Simulation summary

With rev-vdW-DF2, we obtain for the reaction Al(CH3CH(CH2)CH3)3Cl* + TiCpCl2* → Al(CH3CH(CH2)CH3)2Cl* + Ti(CH3CH(CH2)CH3)CpCl2* on Al-terminated Al3Ti(110) (remark: this method missed its lab check; further bonds break past the saddle) an activation barrier from the separately adsorbed reactants of 1.79 eV.

Calculations on the Na–Mg pair (neutral atoms, isolated) (lowest electronic state found, relative to the separated-atom limit) with scalar-relativistic LDA (remark: not checked against measurements) yield an interaction energy (1.4 Å apart) of 8.248 eV, an interaction energy (1.5 Å apart) of 6.341 eV, an interaction energy (1.6 Å apart) of 4.947 eV, an interaction energy (1.8 Å apart) of 3.033 eV, an interaction energy (2 Å apart) of 1.774 eV and an interaction energy (2.2 Å apart) of 0.926 eV.

Calculations on a single adatom of Mo on the Rh(111) substrate capped with one pseudomorphic Ru layer with PBEsol (remark: the added element's arrangement is assumed) yield a distance to the nearest Ru atom (at the easiest hop's saddle) of 2.24 Å, a height above the clean surface's outermost atom (at the easiest hop's saddle) of 1.70 Å, a Bader charge (at the easiest hop's saddle) of 0.50 e and a magnitude of its Hirshfeld spin moment (at the easiest hop's saddle) of 0.00 μB.

Calculations on the reaction [C5H7O2]* + Ru(tmm)(CO)3 → [C5H7O2]Ru(tmm)(CO)2* + CO (Ru(tmm)(CO)3 = tricarbonyl(trimethylenemethane)ruthenium) at a full inhibitor layer of acetylacetone (enol) (bound by Hacac + OH* → C5H7O2* + H2O; 3.1 per nm²), less one molecule per cell, on amorphous Ta2O5 with 4.7×10¹⁴ OH/cm² (simulation cell cross-section 1.27 nm²) with rev-vdW-DF2//r2SCAN+rVV10 (remark: not checked against measurements; one patch of a glass that a learned potential made; the slab has a lower form) yield a transition-state energy (relative to the separated reactants) of 1.06 eV, an activation barrier (from the adsorbed state) of 1.83 eV, a reaction energy (from the separated reactants to the adsorbed products) of 0.59 eV and a reaction energy (from the separated reactants to the separated products) of 0.79 eV.

With HSE06 ΔSCF on r2SCAN geometries, we obtain for a Zn atom (neighbours O at 1.92, 1.98 and 2.03 Å; H at 1.71 Å; nearest metal In at 2.88 Å; 1.71 Å from the defect) at an O vacancy holding one H (charge +1; as H on metal; the missing O was bonded to 2 In, 1 Ga and 1 Zn; nearest metals Zn at 2.0 Å, In at 2.1 Å, Ga at 2.3 Å, In at 2.5 Å and Zn at 3.2 Å) in amorphous indium gallium zinc oxide with an atomic ratio of In:Ga:Zn = 3:1:2 (remark: not checked against measurements; a learned potential made the glass; without the cell's charged background, about 0.2 eV higher per unit of positive charge) a core-level Zn 2p binding-energy shift (relative to its element's mean in the defect-free film) of 0.54 eV.

With transition-state theory on r2SCAN+rVV10, we obtain for the reaction Ru(tmm)(CO)3 → C7H5O3Ru* + H* (by C-H scission; Ru(tmm)(CO)3 = tricarbonyl(trimethylenemethane)ruthenium) at a full inhibitor layer of pivalic acid (bound by tBuCOOH → C5H9O2* + ½ H2; 3.8 per nm²) on bare Ru(0001) (1.57 nm² cell, gas at 10 Pa) (remark: not checked against measurements; assumes that the H is carried off; from a constrained structure, not a true saddle; the inhibitors move aside, over an unknown barrier; the top may be a constrained point on the way into the layer; with estimated vibrations) a log10 of the net rate per site in s⁻¹, ignoring competing reactions (150 °C) of -15.0, a log10 of the net rate per site in s⁻¹, ignoring competing reactions (250 °C) of -12.5 and a log10 of the net rate per site in s⁻¹, ignoring competing reactions (350 °C) of -10.7.

With PBE0-D3(BJ) on r2SCAN+rVV10 geometries, we obtain for one Ne atom in amorphous organosilicate dielectric (SiCOH) averaging 0.67 methyl groups per silicon atom (simulated as Si27C18O45H54) (bottleneck of one cell, ring atoms: 13 Si and 13 O, center to nearest atom of unperturbed glass: 1.42 Å, shortest contact: 2.31 Å for Ne–H) (remark: not checked against measurements; the glass is a bond-switching model) a barrier to permeation (highest point of the easiest path through the glass, relative to the free gas) of 0.21 eV and a barrier to diffusion (highest point of the easiest path through the glass, relative to the lowest site) of 0.31 eV.

With r2SCAN, we obtain for Ge in Fd-3m (in biaxial tension in (100), equal strains in the plane, free along its normal) a distance between the Ge-Ge neighbours that the load stretches most (at 0% biaxial strain) of 2.460 Å, a distance between the Ge-Ge neighbours that the load stretches most (at 0.8% biaxial strain) of 2.469 Å, a distance between the Ge-Ge neighbours that the load stretches most (at 2% biaxial strain) of 2.482 Å, a distance between the Ge-Ge neighbours that the load stretches most (at 4% biaxial strain) of 2.504 Å, a distance between the Ge-Ge neighbours that the load stretches most (at 6% biaxial strain) of 2.526 Å and a distance between the Ge-Ge neighbours that the load stretches most (at 8% biaxial strain) of 2.548 Å.

With PBEsol, we obtain for Si-substituted ZrO2 with the tetragonal P42/nmc structure and an Si cation fraction of 6.25% (0% biaxial strain relative to the polar phase's (111) plane, lowest-energy orientation for this phase, one Zr30Si2O64 SQS cell) (remark: not checked against measurements) a calculated band gap (counting any defect levels) of 4.08 eV.

Calculations on SiF2CH3* → SiFCH3* + F* on the Si-terminated TaSi2(10-12) surface with RPBE//rev-vdW-DF2 (remark: not checked against measurements) yield a reaction energy (each species adsorbed separately) of 0.25 eV.

Calculations on w-GaN:Sc with Sc at 4.17% of cation sites (stress-free, Ga46Sc2N48 SQS supercell, one configuration) with PBEsol (remark: not checked against measurements) yield an electromechanical coupling kt² of 1.8 %.

With binary-encounter-Bethe (BEB) theory on Hartree-Fock orbitals with an ωB97M-V threshold, we obtain for gaseous VS (name: vanadium monosulfide) (remark: not checked against measurements; its ionization threshold is unsure; Hartree-Fock's electronic state may differ from DFT's) a peak total electron-impact ionization cross section of 8.88 Å² and an electron energy at the peak of the ionization cross section of 53 eV.

With PBEsol, we obtain for Ge(i) in NiSi2 in Fm-3m (remark: not checked against measurements; the real crystal may never be dilute in its defects) a formation energy relative to that of Ge's most stable site (extreme Ni-rich limit, where a native defect costs no energy) of 4.42 eV, a formation energy relative to that of Ge's most stable site (extreme Si-rich limit, where a native defect costs no energy) of 3.71 eV and a formation energy relative to that of Ge's most stable site (chemical potentials midway between their two extremes) of 4.06 eV.

With PBEsol on rescaled r2SCAN geometries, we obtain for the Ta_Cu + C_i defect complex in Cu in Fm-3m (separated by 1.98 Å, 4 host atoms adjacent to both, 5 Cu around C, 108-site supercell) (remark: not checked against measurements) a binding energy (positive if they attract) of 0.833 eV.

Calculations on gaseous AsF2Br (name: bromodifluoroarsine) with binary-encounter-Bethe (BEB) theory on Hartree-Fock orbitals with an ωB97M-V threshold (remark: not checked against measurements) yield a peak total electron-impact ionization cross section of 8.29 Å² and an electron energy at the peak of the ionization cross section of 82 eV.

Calculations on AlBr adsorbed on Mo(110) with detailed balance with unit sticking on RPBE//rev-vdW-DF2 (remark: the same calculation in rev-vdW-DF2 missed its lab check on binding energies; some starts fell apart, so it may be short-lived) yield a log10 of the desorption rate constant in s⁻¹ (200 °C) of -9.1, a log10 of the desorption rate constant in s⁻¹ (300 °C) of -4.8 and a log10 of the desorption rate constant in s⁻¹ (400 °C) of -1.8.

With r2SCAN+rVV10, we obtain for a single Ir adatom on Ir(111) with Bi in a quarter of its top layer (remark: this method missed its lab check on metal adatoms; the adatom is metastable, as it's lower once it enters or rearranges the surface; the added element's arrangement is assumed) an adsorption energy from the free atom (negative if bound) of -5.359 eV.

With r2SCAN on r2SCAN+rVV10 geometries, we obtain for a Co atom (in a molecule with no bond to the surface; bonded to 5 C and Co; one of 2 alike) of intact adsorbed dicobalt hexacarbonyl tert-butylacetylene on a-SiO2 with OH coverage of 4.1 nm⁻² (surface coverage 0.69 nm⁻²) (remark: one small patch, and a learned potential made the glass; the surface is metastable, as it has a lower form) a Bader charge of Co (ground state) of 0.57 e, a Bader charge of Co (with the core hole, counting its charge) of 0.40 e, an adsorbate's gain of Bader electrons with the core hole (which overstates the charge transfer) of 0.05 and a range of the initial-state Co 2p3/2 shifts over the like atoms (highest less lowest) of 0.10 eV.

Calculations on polar orthorhombic (Pca2_1) ZrO2, Y on 6.25% of cation sites, Ge on 3.12% of cation sites, compensating O vacancies on 1.56% of O sites (unstressed, a single quasi-random Zr29Y2GeO63 supercell, uniform P reversal in which polar and spacer layers trade places) with LDA (remark: not checked against measurements) yield a switching barrier of 31.8 meV per formula unit, an energy of the reversed state relative to the start, with the dopants left in place of 23.9 meV per formula unit and a spontaneous polarization (half the charge switched along c) of 47.7 μC/cm².

With LC-ωPBE-D3(BJ)/SMD//B3LYP-D4, we obtain for the aqueous cleavage of the Hf-O bond of HfF3-OSi(OH)3 (a cluster model of a silicate of Hf) by H3PO4 (3 further explicit waters, etchant at 1 mol/L, a path on which the metal first binds the new group) (remark: this method missed its lab check; includes the metal's uptake of water; the metal may hold too few waters; forms with a further bridge, which can be much lower, were left out) a Gibbs energy of the reactant complex relative to the separated reactants (25 °C) of -78.1 kJ/mol, a Gibbs energy of the first intermediate relative to the separated reactants (with the bond whole and a new group other than water on the metal, 25 °C) of -41.3 kJ/mol, a Gibbs energy of the second intermediate relative to the separated reactants (with the bond whole and a new group other than water on the metal, 25 °C) of -98.5 kJ/mol, a Gibbs energy of the third transition state relative to the separated reactants (H transfer, 25 °C) of -82.4 kJ/mol, a Gibbs energy of the third intermediate relative to the separated reactants (with the bond whole and a new group other than water on the metal, 25 °C) of -87.5 kJ/mol and a Gibbs energy of the product complex relative to the separated reactants (25 °C) of -95.8 kJ/mol.

Calculations on antipolar o-HfO2 (Pbca) with Si substituted at 6.25% of the cation sites (+3% biaxial strain relative to the polar phase's (001) plane, lowest-energy orientation for this phase, one Hf30Si2O64 SQS cell) with r2SCAN+rVV10 yield a mean Bader charge of Si of 3.26 e, a mean Bader charge of Hf of 2.73 e and a mean Bader charge of O of -1.38 e.

Calculations on substitutional N on the C site near the SiO2/4H-SiC(11-20) interface (site 2.4 Å into 4H-SiC from slab interface 1) with TASK (remark: one site in one model; shallow levels aren't counted) yield a stable charge with the Fermi level at the VBM of 4H-SiC of 1 e and a stable charge with the Fermi level at the CBM of 4H-SiC of -1 e.

With ωB97M-V//r2SCAN+rVV10, we obtain for WCl5 on the fully Si–OH terminated 4H-SiC(0001) surface (undissociated, 1.02 molecules/nm²) (remark: not checked against measurements; an idealized termination) an adsorption energy (negative if bound) of -0.51 eV.

With PBEsol, we obtain for layered hexagonal GaN co-doped with 4.17 cat% Ca and 2.08 cat% Ta, held flat (stress-free, Ga45Ca2TaN48 SQS supercell, one configuration) (remark: not checked against measurements) an energy relative to the wurtzite phase of 402.6 meV per formula unit.